{"compound": "Si0.5Ge0.5(100) with OH and H coadsorbed at the Si and Ge sites, respectively, of every dimer, on alternate sides of the row", "system": "intact adsorbed RuO4, surface coverage 0.82 nm⁻²", "method": "r²SCAN on r²SCAN+rVV10 geometries", "remark": "one random arrangement of the alloy; at best metastable, as a reacted form is lower; a bond of the surface opens", "vacuum level with the adsorbate relative to that of the adsorbate-free surface [eV]": 0.72}
{"compound": "short-circuited TiN(111)/Hf0.5Zr0.5O2(001)/TiN(111) capacitor with a polar Pca2_1 film and Ti-terminated electrodes", "system": "8 cation monolayers, ordered alloy, rock-salt TiN coherently strained to the film, ideal abrupt single-domain model, polarization with respect to cubic fluorite (Fm-3m), O-deficient top interface with 1/6 O missing per outermost cation, P toward the top interface", "method": "RPBE on r²SCAN+rVV10 geometries", "remark": "not checked against measurements; a band edge is near the Fermi level in r2SCAN+rVV10, so carriers may spill into the film", "out-of-plane E-field in the film (negative if depolarizing) [MV/cm]": -2.5}
{"compound": "In_Ru substitutional defect in amorphous Ru37Ta37N26", "system": "mean of the per-site values", "method": "r²SCAN", "remark": "not checked against measurements; a learned potential made the glass; only 1 site gave a value; sites were chosen for an easy hop of the host's atom", "binding energy with an adjacent ruthenium vacancy, positive when binding is favorable [eV]": -0.40}
{"compound": "amorphous oxide with a metal composition of In:Ga:Zn = 2:3:1", "system": "O atom (neighbours Ga at 1.82 Å (which has 4 O), Ga at 1.93 Å (5 O), In at 2.19 Å (5 O), Zn at 2.31 Å (5 O); 2.58 Å from the defect) at an O vacancy (charge +2; the missing O was bonded to 2 In, 1 Ga and 1 Zn; nearest metals In at 2.3 Å, Zn at 2.3 Å, In at 2.9 Å, Ga at 2.9 Å and Ga at 3.4 Å), 1 eV broadening applied, energy calibrant: measured ZnO peak", "method": "r²SCAN with half a core hole", "remark": "not checked against measurements; a learned potential made the glass", "X-ray absorption cross-section σ at O K-edge peak 1 of 2 [Mb]": 0.98, "maximum cross-section σ_max of O K-edge absorption peak 2 of 2 [Mb]": 1.05}
{"compound": "Ge(110) with a single hydrogen atom chemisorbed on each first-layer germanium atom", "system": "etch step (*Ge)(*GeH)2GeI + HI(g) → (*GeH)2GeI2 + *GeH (HI breaking the Ge-Ge back bond), computational cell spanning 1.36 nm² in the surface plane", "method": "HSE06-D3(BJ)//r²SCAN+rVV10", "remark": "not checked against measurements; other bonds change too", "reaction energy ΔEr (product relative to isolated reactants) [eV]": -0.28}
{"compound": "TaSi2", "space_group": "P6222", "system": "free-standing 1.18 nm diameter [2-1-10] nanowire, 36 atoms per repeat, as Ta12Si24", "method": "RPBE on rescaled r²SCAN geometries", "remark": "this method missed its lab check on elements' work functions; partly reconstructed from the ideal cut", "work function [eV]": 4.25}
{"compound": "interfacial diffusion of Hf at the Ru(0001)/TiN(111) coincidence interface with Ti-terminated TiN", "system": "16:13 coincidence cell, rotation angle 13.9°, TiN strained by 0.3% and 0.3%", "method": "RPBE", "remark": "the same calculation in r2SCAN missed its lab check; an idealized interface", "ΔE_seg (reference: most stable solute site in bulk Ru, negative = segregation favored) [eV]": -0.27}
{"compound": "reaction Cu(dmap)2* → Cu(dmap)* + dmap* on Al-terminated θ-CuAl2(001) precovered with 2.7 C2H5 per nm²", "system": "1.83 nm² cell, dmap: 1-dimethylamino-2-propoxide", "method": "r²SCAN+rVV10//rev-vdW-DF2", "remark": "the same calculation in rev-vdW-DF2 missed its lab check on clean surfaces' barriers; the saddle has no imaginary mode on a rigid slab; the surface itself rearranges; the clean surface's value is doubtful", "transition-state destabilization relative to the clean surface, both energies referenced to the gas (positive = less stable) [eV]": -0.26}
{"compound": "α-cristobalite SiO2(101) with 4.9 single silanols per nm²", "system": "reaction O-H* + Al(iBu)3 → O-Al(iBu)2* + isobutane (first ligand exchange), 1.63 nm² cell", "method": "RPBE//r²SCAN+rVV10", "remark": "not checked against measurements", "initial-state adsorption energy ΔE_ads (negative if energetically favourable) [eV]": 0.32, "energy of reaction ΔEr (reactants and products both separated) [eV]": -1.83, "E(separated products) − E(separated reactants) at the best site found [eV]": -1.85, "reaction energy ΔE from non-interacting reactants to adsorbed products, desorption not included [eV]": -1.39, "ΔE for desorption of the volatile product [eV]": -0.44}
{"compound": "cubic yttrium(III) oxide", "space_group": "Ia-3", "system": "defect pair of a Ge atom occupying an Y lattice site and a Ca atom occupying an Y lattice site, charge 0, on the Y site with 6 O at 2.25 to 2.33 Å, atom: Ca with 6 O at 2.27 to 2.62 Å, part of the defect", "method": "r²SCAN ΔSCF", "remark": "such values missed their lab check, which had only other elements", "Ca 2p core-level binding energy shift relative to substitutional Ca on the Y site in charge state -1 [eV]": 0.47, "initial-state term of ΔEB(Ca 2p) (reference: Ca on the Y site, defect charge -1) [eV]": 0.51, "core-hole screening contribution to the Ca 2p binding-energy shift with respect to substitutional Ca_Y with charge -1 [eV]": -0.04}
{"compound": "amorphous ternary oxide containing indium and zinc in a mole ratio of 1 to 5", "system": "O atom (of a hydroxyl; neighbours Zn at 1.97 Å (which has 4 O), Zn at 2.09 Å (4 O), Zn at 2.22 Å (5 O); H at 0.993 Å; 0.99 Å from the defect) at interstitial H (charge +1; as a hydroxyl; nearest metals Zn at 2.3 Å, Zn at 2.4 Å, Zn at 2.5 Å, Zn at 2.5 Å and Zn at 2.8 Å)", "method": "LAK with a full core hole on r²SCAN geometries", "remark": "such values missed their lab check; a learned potential made the glass", "defect-induced shift of the same atom's O K-edge onset [eV]": 1.48, "shift in the center of gravity of the O K-edge absorption relative to the same atom without the defect [eV]": 0.89}
{"compound": "dissociation of SiIOCH3* into SiOCH3* and I* on the Si-terminated HfSi(210) surface (lattice parameters b < c < a)", "method": "rev-vdW-DF2", "remark": "not checked against measurements", "ΔEr (each adsorbed species calculated separately) [eV]": -0.04}
{"compound": "monoclinic HfO2(001) on amorphous SiO2", "system": "O atom (bonded to 2 Si at 1.62 to 1.66 Å with an angle of 118°; 5.2 Å from the defect's centre; 1.2 Å into the amorphous SiO2 from the interface) at an O vacancy (charge -1; spin moment 1 μB; 2.5 Å into the monoclinic HfO2 from the interface) in a stack", "method": "PBEsol ΔSCF on HSE06 geometries", "remark": "atoms' shifts narrowly missed their lab check; one small model of the interface; the mean of any spin-split line", "defect-induced shift in the O 1s binding energy of the same atom [eV]": -0.24}
{"compound": "a-InGaZnO4 (cooling rate 3 K/ps)", "system": "Ga atom (bonded to 4 O; 3.60 Å from the defect) at an O vacancy with one H 2.9 Å away (charge -1; as H on metal; the missing O was bonded to 3 In; the metals nearest to the vacant site are In at 1.9 Å, In at 1.9 Å, In at 2.0 Å, Zn at 2.9 Å and Ga at 3.5 Å)", "method": "r²SCAN", "remark": "not checked against measurements; a learned potential made the glass; metals trap two of the electrons, and in HSE06 such forms are almost never as stable as charge +1; includes a lasting rearrangement of the glass; without the cell's charged background, about 0.2 eV higher per unit of positive charge; with the core hole its sign may differ", "Ga 1s XPS binding energy shift (initial-state approximation) referenced to the mean of all Ga sites in the defect-free film [eV]": -0.55, "initial-state Ga 1s core-level shift (CLS) from the same atom's binding energy in the pristine structure [eV]": -0.11}
{"compound": "4H-silicon carbide", "space_group": "P63mc", "system": "interstitial Au atom, 4H polytype, charge 0, spin 1/2, about C1 symmetry, nucleus: C with 4 Si at 1.79 to 1.90 Å, 1.79 Å from the atom with the most spin", "method": "DD-PBE0 on HSE06 geometries", "remark": "this charge is never the stable one", "isotropic ¹³C hyperfine coupling constant [MHz]": 28.1, "¹³C anisotropic hyperfine parameter b (A∥ = a + 2b) [MHz]": 4.83, "site spin magnetisation (Voronoi-cell integration) [electrons]": 0.048}
{"compound": "Ir(cyclo-C(CHCH3)CHCHCHCH)(CO)2* → Ir(CO)2* + cyclo-C(CHCH3)CHCHCHCH* on Ir(111)", "method": "harmonic transition-state theory on rev-vdW-DF2", "remark": "this method missed its lab check on barriers; an adsorbate's ring lies on the surface, and has nearly left its metal", "log₁₀ of the forward rate constant kf (s⁻¹) at 200 °C": 6.6, "log₁₀ of the forward rate constant kf (s⁻¹) at 300 °C": 7.7, "log₁₀ of the forward rate constant kf (s⁻¹) at 400 °C": 8.5}
{"compound": "amorphous ternary oxide containing indium and zinc in a mole ratio of 1 to 2", "system": "O atom (bonded to 2 In and 2 Zn; 3.35 Å from the defect) at an O vacancy holding one H (charge -1; as H on metal; the missing O was bonded to 3 In and 2 Zn; nearest metals In at 1.8 Å, Zn at 2.1 Å, In at 2.3 Å, In at 2.8 Å and Zn at 2.9 Å)", "method": "r²SCAN", "remark": "such values missed their lab check; a learned potential made the glass; it may ionize in a larger cell; metals trap two of the electrons, and in HSE06 such forms are almost never as stable as charge +1; the sign means little, as η is near 1", "C_Q(¹⁷O) [MHz]": -1.37, "EFG asymmetry parameter η": 0.92}
{"compound": "F-terminated m-HfO2(-111) (18.3 F nm⁻²)", "system": "reaction Hf(hfac)* + F* + Hhfac(g) → Hf(hfac)2* + HF(g) at a top Hf atom (originally bonded to 6 F; already out on the surface, 6.3 Å from its lattice site), for a reconstructed variant of the surface, lateral cell area 1.31 nm²", "method": "rev-vdW-DF2//r²SCAN+rVV10", "remark": "not checked against measurements; crowded by its periodic images; the surface has many rebuilt forms, and lower ones may exist; the surface is metastable, as it has a lower form", "reaction energy of ligand uptake [eV]": -0.82}
{"compound": "Ta5N6", "space_group": "P63/mcm", "system": "interstitial C, most stable site, C takes a site of N and pushes that atom out, C next to 1 N, host N displaced off the lattice sites", "method": "r²SCAN", "remark": "the real crystal is probably full of vacancies, unlike this ideal one", "shortest C-N interatomic distance [angstrom]": 1.38, "d(C–V_N) with the vacancy at the nearest ideal N site [angstrom]": 0.23}
{"compound": "monoclinic hafnium dioxide", "system": "defect pair of a Sc atom occupying a Hf lattice site and a F atom occupying an O lattice site, most favourable atomic arrangement for each defect charge", "method": "HSE", "remark": "not checked against measurements", "V_rel (q = 0) [Å3]": 0.1, "dE_f/dε for biaxial strain in the (001) plane, tension positive, q = 0 [meV/%]": 3, "strain coefficient of the formation energy for uniaxial stress along [100], tension positive, charge state q = 0 [meV/%]": -9}
{"compound": "monoclinic zirconium oxide", "system": "defect pair of an interstitial F atom and a F atom occupying an O lattice site, charge -1, spin 1/2, on the O site with 3 Zr at a mean 2.09 Å, about C1 symmetry, nucleus: Zr with 7 O at 2.07 to 2.32 Å, 3.37 Å from the atom with the most spin", "method": "DD-PBE0 on HSE06 geometries", "remark": "not checked against measurements", "CQ(⁹¹Zr) [MHz]": -17.2}
{"compound": "reaction of HCl with the scandium silicate model compound Sc(OH)2(H2O)-OSi(OH)3 to break the Sc–O bond under aqueous conditions", "system": "etchant conc. 1 M, its parts pre-associated, 3 added explicit waters, alternate to the lowest path located, metal takes up the entering group first", "method": "ωB97M-V/C-PCM//B3LYP-D4", "remark": "this method missed its lab check; the metal has fewer neighbors than in many solids, so may react far more easily than its film; the metal may hold too few waters; ωB97M-V's barriers on metals are below measured ones; forms with a further bridge, which can be much lower, were left out", "Gibbs free energy barrier at 25 °C (largest rise from the reactants or any preceding minimum) [kJ mol⁻¹]": 60.6}
{"compound": "solid Fe(C12H12) (C12H12 has SMILES c1c[cH-]c(CCc2ccc[cH-]2)c1)", "system": "molecular crystal, space group Pbca, 8 formula units per primitive cell", "method": "r²SCAN-D4//rev-vdW-DF2", "remark": "the same calculation in rev-vdW-DF2 missed its lab check on differences between like compounds", "static-lattice sublimation energy [kJ mol⁻¹]": 85.1, "molar enthalpy of sublimation at T = 298 K, taken as the electronic sublimation energy minus 2RT [kJ mol⁻¹]": 80.2, "DFT-D4 dispersion term in the electronic sublimation energy [kJ mol⁻¹]": 52.4}
{"compound": "amorphous oxide with a metal composition of In:Ga:Zn = 3:2:1", "system": "O atom (bonded to 1 In and 2 Ga; 2.79 Å from the defect) at interstitial H (charge -1; as H on metal; nearest metals Ga at 1.6 Å, Zn at 1.8 Å, Ga at 2.9 Å, Ga at 3.2 Å and In at 3.4 Å)", "method": "r²SCAN", "remark": "such values missed their lab check; a learned potential made the glass; usually not the lowest form at this charge", "C_Q(¹⁷O) [MHz]": 6.36, "EFG asymmetry parameter η": 0.21}
{"compound": "β-Ga2O3", "space_group": "C2/m", "system": "Ca on Ga's site next to a vacancy of O, charge -1, on the O site with 3 Ga at 1.84 to 1.94 Å and the Ga site with 6 O at 1.94 to 2.07 Å", "method": "r²SCAN", "remark": "such values missed their lab check, which had only other elements", "mean initial-state Ga 2p binding energy shift of 2 atoms at 2.3 Å from the defect centre, relative to the pristine crystal [eV]": -0.11, "mean initial-state Ga 2p binding energy shift of 2 atoms at 3.2 Å from the defect centre, relative to the pristine crystal [eV]": -0.48}
{"compound": "Zn–O cleavage by HF(aq) in Zn(OH)(H2O)2–OSn(OH)3 (In, Ga, Zn or Sn oxide model cluster, e.g. for IGZO or ITO)", "system": "3 extra explicit H2O, [etchant] = 1 M, incoming ligand coordinates to the metal first", "method": "r²SCAN-D4/SMD//B3LYP-D4", "remark": "this method missed its lab check; includes the metal's uptake of water; the metal may hold too few waters; forms with a further bridge, which can be much lower, were left out", "Gibbs free energy of association of the separated reactants into the reactant complex at 25 °C [kJ mol⁻¹]": -119.2, "Gibbs free energy change at 25 °C from the separated reactants to transition state 1 (Zn-F bond-forming step) [kJ mol⁻¹]": -106.0, "ΔG‡(TS2) with respect to the separated reactants for Zn–O bond scission at 25 °C [kJ mol⁻¹]": -82.1, "relative Gibbs energy of the post-reaction complex (25 °C, separated reactants as zero) [kJ mol⁻¹]": -101.1}
{"compound": "C", "space_group": "Fd-3m", "system": "Ge on C's site next to Mg on C's site, net spin 0 μB at charge 0 and 1 μB at charge -1", "method": "HSE", "remark": "it has rearranged away from the named sites; such energies were too low in their lab check", "vertical emission energy for recombination of a conduction band electron with the defect in charge state 0 [eV]": 0.20, "vertical defect-to-conduction-band transition energy, initial charge -1 [eV]": 2.27, "vertical emission energy for radiative capture of a hole by the defect in charge state -1 [eV]": 3.02, "vertical optical ionization energy, hole to the valence band, initial charge state 0 [eV]": 5.09}
{"compound": "O vacancy with one H inside, in amorphous InHfO (cation ratio In:Hf = 5:1)", "system": "EF at the CBM, chemical potentials referenced to ½O2 and ½H2", "method": "DD-PBE0", "remark": "a learned potential made the glass; not checked against measurements", "formation energy spread (1σ) over sites at charge +1 [eV]": 0.37}
{"compound": "rupture of the Si–N linkage of SiF3-N(SiH3)2, a molecular model of silicon nitride, by HF together with acetic acid in aqueous medium", "system": "1 M pre-complexed etchant, +3 explicit H2O, associative route", "method": "PBE0-D3(BJ)/SMD//B3LYP-D4", "remark": "this method missed its lab check; another of the molecules may react from a side branch more easily; ωB97M-V's Si-N barriers are far below those from measured etch rates", "Gibbs free energy barrier at 25 °C (largest rise from the reactants or any preceding minimum) [kJ mol⁻¹]": 34.1}
{"compound": "zinc blende AlN with Zn on 8.33% of the cation sites and Ge on 8.33% of the cation sites", "system": "stress-free, one quasi-random Al40Zn4Ge4N48 cell", "method": "r²SCAN+rVV10", "volume per cation site [Å3]": 21.10}
{"compound": "amorphous oxide with a metal composition of In:Ga:Zn = 1:1:4", "system": "Zn atom (bonded to 4 O; 3.96 Å from the defect) at interstitial H (charge +1; as a hydroxyl; nearest metals Zn at 2.3 Å, Ga at 2.6 Å, Ga at 2.7 Å, In at 2.9 Å and Zn at 2.9 Å)", "method": "LAK on r²SCAN geometries", "remark": "such values missed their lab check; a learned potential made the glass", "⁶⁷Zn NQCC (C_Q) [MHz]": -30.9}
{"compound": "GaN(10-10), with one NH2 on each top Ga and one H on each top N, after adsorbing 8.1 HF per nm²", "system": "removal of one surface atom as NH3(g), 0.99 nm² cell", "method": "HSE06//r²SCAN+rVV10", "remark": "not checked against measurements; an upper bound", "removal energy at the easiest site found, with any ligands taken from the surface [eV]": 0.41}